DFT results

Formula & Symmetry & Theory & Result \\
\hline
TaNbCo$_3$Ni & R3m & r2SCAN meta-GGA & lowest zone-centre optic mode frequency (negative when imaginary) -78.43 1/cm \\
Cd$_5$ZnS$_2$Te$_4$ & P3m1 & DFT (PBEsol) & lowest zone-centre optic mode frequency (negative when imaginary) 18.65 1/cm \\
half-Heusler YNiSb & - & DFT (PBEsol) & lowest zone-centre optic mode frequency (negative when imaginary) 172.9 1/cm; Δn (n$_e$ − n$_o$) 0.000 \\
CsVTe2 & C2/c & r2SCAN meta-GGA & lowest zone-centre optic mode frequency (negative when imaginary) 28.00 1/cm \\